Simulation summary

formula, symmetry, case, theory, remark, valence band maximum below the vacuum level [eV]
cubic SrZrO3(100) slab, #221, "terminated by ZrO2 over SrO, from the bulk band edges", HSE06, -, 5.5
orthorhombic CuSnIrS4(100) slab, #74, "terminated by Sn over S, from the bulk band edges", HSE06, -, 5.2
monoclinic KHC2O4(010) slab, #14, "terminated by KO over O, from the bulk band edges", HSE06, -, 6.8
olivine-type Ca2SiSe4(110) slab, -, "terminated by Se over Se, from the bulk band edges", r2SCAN+rVV10, -, 6.5
monoclinic RbBiSiS4(001) slab, #14, "terminated by Rb over S, from the bulk band edges", HSE06, -, 4.5
orthorhombic Cs2CrO4(101) slab, #62, "terminated by O over O, from the bulk band edges", HSE06, -, 7.3
KCaBr3, Pnma, "(010) surface, ending in Br over Ca, from the bulk band edges", HSE06, -, 7.4
hexagonal CsPb(CO3)F(10-10) slab, #187, "terminated by Cs over 2 O, from the bulk band edges", HSE06, -, 4.2
trigonal BaIrSbO6(10-10) slab, #149, "terminated by Sb over 2 O, from the bulk band edges", r²SCAN, -, 5.5
monoclinic FePS(010) slab, #14, "terminated by PS over 2 Fe, from the bulk band edges", HSE06, -, 5.8
tetragonal SrRuO4(101) slab, #88, "terminated by O over O, Ru and O, from the bulk band edges", r²SCAN, -, 6.7
monoclinic DyP5(10-1) slab, #11, "terminated by P over DyP2, from the bulk band edges", r²SCAN, 4f levels left out, 5.0
trigonal AlAsO4(10-10) slab, #152, "terminated by half a plane of AlAs over 2 O, from the bulk band edges", HSE06, -, 9.3
anti-K2NiF4-type Sr4P2O(101) slab, -, "terminated by Sr over P, from the bulk band edges", HSE06, -, 2.8
monoclinic Cu3POSe3(001) slab, #8, "terminated by half a plane of Cu over Se, from the bulk band edges", HSE06, -, 5.0
monoclinic CsLaP4O12(001) slab, #4, "terminated by O (out of PO) over P (out of PO) and O, from the bulk band edges", r²SCAN, -, 8.5